{"compound": "P-3m1 Mg3Nb6O11(11-20) with a Fm-3m SrO(100) overlayer", "method": "r²SCAN+rVV10 with HSE06 band edges", "valence offset (film less substrate) [eV]": -2.72, "conduction offset (film less substrate) [eV]": 0.88}
{"compound": "P4_2/mnm SnO2(110) with a C2/m HgCdO2(100) overlayer", "method": "r²SCAN+rVV10 with HSE06 band edges", "valence offset (film less substrate) [eV]": 1.92, "conduction offset (film less substrate) [eV]": 0.91}
{"compound": "P-3m1 SrMg2Bi2(0001) with a R-3c FeBO3(0001) overlayer", "method": "r²SCAN+rVV10 with HSE06 band edges", "valence offset (film less substrate) [eV]": -2.95, "conduction offset (film less substrate) [eV]": 0.22}
{"compound": "P-4m2 HgCdTe2(100) [zincblende (110)] with an I-42d AgInTe2(110) overlayer, coincidence cell 2", "method": "r²SCAN+rVV10 with dielectric-dependent hybrid r²SCAN band edges", "remark": "not checked against measurements", "valence offset (film less substrate) [eV]": 0.02, "conduction offset (film less substrate) [eV]": 0.45}
{"compound": "P-4m2 HgCdTe2(112) [zincblende (110)] with an I-42d ZnSnSb2(110) overlayer, coincidence cell 4", "method": "r²SCAN+rVV10 with HSE06 band edges", "remark": "not checked against measurements", "valence offset (film less substrate) [eV]": 0.41, "conduction offset (film less substrate) [eV]": 0.34}
{"compound": "R-3m Bi2Se3(0001) with a Pmn2_1 Cu2MgSiS4(010) overlayer", "method": "r²SCAN+rVV10 with HSE06 band edges", "valence offset (film less substrate) [eV]": -0.17}
{"compound": "P4_12_12 SiO2(001) with a Fm-3m BaS(100) overlayer", "method": "r²SCAN+rVV10 with HSE06 band edges", "valence offset (film less substrate) [eV]": 3.23, "conduction offset (film less substrate) [eV]": -1.26}
{"compound": "I4/mmm OsAl2(001) with a Pbca HfO2(010) overlayer", "method": "r²SCAN+rVV10 with HSE06 band edges", "valence offset (film less substrate) [eV]": -4.21, "conduction offset (film less substrate) [eV]": 0.77}
{"compound": "P63/mmc InGaO3(0001) on P-3m1 Ba5Ta4O15(0001)", "method": "r²SCAN+rVV10 with HSE06 band edges", "valence offset (film less substrate) [eV]": -0.81, "conduction offset (film less substrate) [eV]": -1.86}
{"compound": "P4/nmm AgLaOS(001) with a P-3m1 Ba5Nb4O15(0001) overlayer", "method": "r²SCAN+rVV10 with HSE06 band edges", "valence offset (film less substrate) [eV]": -2.20, "conduction offset (film less substrate) [eV]": -0.50}
{"compound": "Cmc2_1 Sr2Nb2O7(010) with a P-4m2 InGaAs2(100) [zincblende (110)] overlayer", "method": "r²SCAN+rVV10 with HSE06 band edges", "valence offset (film less substrate) [eV]": 3.82, "conduction offset (film less substrate) [eV]": 0.32}
{"compound": "F-43m GaAs(110) with a F-43m ZnSe(110) overlayer", "observed": "the interface of GaAs with ZnSe: valence band offset 0.96 eV (GaAs's edge is the higher, (110) face, crystalline ZnSe deposited on hot GaAs(110), photoemission)", "method": "r²SCAN+rVV10 with dielectric-dependent hybrid r²SCAN band edges", "valence offset (film less substrate) [eV]": -1.16}
{"compound": "F-43m ZnSe(110) with a P2_1/c Ca3WO6(010) overlayer", "method": "r²SCAN+rVV10 with HSE06 band edges", "valence offset (film less substrate) [eV]": -2.35, "conduction offset (film less substrate) [eV]": -0.07}
{"compound": "P-4m2 InGaSb2(100) [zincblende (110)] with a F-43m CdTe(110) overlayer, coincidence cell 3", "method": "r²SCAN+rVV10", "remark": "this method missed its lab check", "valence offset (film less substrate) [eV]": -0.75, "conduction offset (film less substrate) [eV]": 0.32}
{"compound": "P-62m CaP(10-10) with a P3_121 Te(10-10) overlayer", "method": "r²SCAN+rVV10 with HSE06 band edges", "valence offset (film less substrate) [eV]": -0.01, "conduction offset (film less substrate) [eV]": -0.62}
{"compound": "I-42d AgAlS2(103) on I-42d CuAlSe2(103), fit 2", "method": "r²SCAN+rVV10", "remark": "not checked against measurements", "valence offset (film less substrate) [eV]": -1.18, "conduction offset (film less substrate) [eV]": -0.18}
{"compound": "P-3m1 BaMg2Sb2(0001) with a R-3m Bi2Se3(0001) overlayer", "method": "r²SCAN+rVV10 with HSE06 band edges", "valence offset (film less substrate) [eV]": -1.22}
{"compound": "P6_3/mmc MoS2(0001) with a P-3m1 BaMg2As2(10-11) overlayer", "method": "r²SCAN+rVV10 with HSE06 band edges", "valence offset (film less substrate) [eV]": 0.91, "conduction offset (film less substrate) [eV]": 1.03}
{"compound": "R-3m RbDyO2(10-14) with a Fd-3m La2Zr2O7(110) overlayer", "method": "r²SCAN+rVV10 with HSE06 band edges", "remark": "4f levels left out", "valence offset (film less substrate) [eV]": -1.16, "conduction offset (film less substrate) [eV]": -0.65}
{"compound": "F-43m SiGe(110) with a F-43m CuBr(110) overlayer", "method": "r²SCAN+rVV10 with HSE06 band edges", "remark": "not checked against measurements", "valence offset (film less substrate) [eV]": -0.80, "conduction offset (film less substrate) [eV]": 0.38}
{"compound": "R-3m RbDyO2(10-11) with a F-43m BeTe(110) overlayer", "method": "r²SCAN+rVV10 with HSE06 band edges", "remark": "4f levels left out", "valence offset (film less substrate) [eV]": 1.76, "conduction offset (film less substrate) [eV]": -0.89}
{"compound": "P-3m1 La2O2S(01-11) with an I-4 ZnGa2Se4(001) overlayer", "method": "r²SCAN+rVV10 with HSE06 band edges", "valence offset (film less substrate) [eV]": 1.17, "conduction offset (film less substrate) [eV]": -0.48}
{"compound": "I-42d CuInS2(110) with a Fm-3m SrTe(100) overlayer", "method": "r²SCAN+rVV10 with HSE06 band edges", "valence offset (film less substrate) [eV]": -0.17, "conduction offset (film less substrate) [eV]": 0.84}
{"compound": "F-43m CuBr(110) with a P-4m2 AlGaAs2(100) [zincblende (110)] overlayer", "method": "r²SCAN+rVV10", "remark": "not checked against measurements", "valence offset (film less substrate) [eV]": -0.04, "conduction offset (film less substrate) [eV]": 0.46}